Simulation summary

an O vacancy in amorphous InGaZnO4, 168-atom sample no. 4, Fermi level at the conduction band minimum, against ½O2 by HSE06 (remark: a learned potential made the glass; not checked against measurements) → formation energy of the most stable site plus percolation barrier for migration, charge +2 3.79 eV